| compound | system | theory | remark | result |
|---|---|---|---|---|
| amorphous InGaZnO4 (cooled at 270 K/ps) | Zn atom (bonded to 4 O; 1.61 Å from the defect) at an O vacancy (charge +2; the missing O was bonded to 1 In, 1 Ga and 2 Zn; nearest metals Zn at 1.6 Å, In at 2.3 Å, Zn at 2.3 Å, Ga at 2.7 Å and In at 3.4 Å) | r²SCAN | not checked against measurements; a learned potential made the glass; without the cell's charged background, about 0.2 eV higher per unit of positive charge; with the core hole its sign may differ | initial-state Zn 1s binding-energy shift (relative to its element's mean in the defect-free film) 0.04 eV; initial-state Zn 1s binding-energy shift (relative to the same atom without the defect) -0.17 eV |
| NiAl(110), Al/Ni-terminated: cyclo[C(CCH₂)CCHCHCH]* → cyclo[C(CCH)CCHCHCH]* + H* | - | rev-vdW-DF2 | not checked against measurements | reaction energy (each species adsorbed separately) 0.31 eV |